Crystal & System & Functional & Remark & Result \\
\hline
perovskite CaTiO3 with 1 Bi for Ca and 1 Sc for Ti in 8 formula units & one quasi-random cell, stress-free, space group P1, pseudocubic axes a ≤ b ≤ c & r2SCAN+rVV10 & this method missed its lab check; the perovskite cell's tilts and polarity may come from its cation order; functionals disagree on how polar it is; the cell is polar, so this may be a frozen ferroelectric's response & soft-mode frequency along the a axis 113 1/cm; frequency of the soft mode polarized along b 102 1/cm; frequency of the soft mode polarized along c 129 1/cm; soft-mode fraction of the ionic dielectric constant along a 0.39; ratio of the soft-mode dielectric strength to the ionic permittivity along b 0.24; relative contribution of the soft mode to the lattice dielectric constant along c 0.33 \\
zircon-type ZrSiO₄ & V_{O}-P_{Si} pair, energetically preferred configuration in each charge state & DD-r2SCAN & the spin is unsure; not checked against measurements & acceptor level (0/-1) above Ev 6.38 eV; rate of change with pressure of ET − EV for the (0/-1) level -3 meV/GPa; linear pressure coefficient of E_CBM − ε(0/-1) 30 meV/GPa \\